First-principles data

Ti4AgZn (space group P4/mmm)
functional: SevenNet-l3i5 (machine-learned potential)
E_f: -0.15 eV/atom

Zr3S2Se3Te (space group Cm)
functional: r2SCAN
remark: doubtful: it includes the strain energy of another functional's geometry
E_f: -1.57 eV/atom

Ga2Al5N7 (space group Imm2)
functional: MACE-MPA-0 (machine-learned potential)
E_f: -1.19 eV/atom

Cs2Pb2STe2 (space group C2/m)
functional: PBEsol
E_f: -0.69 eV/atom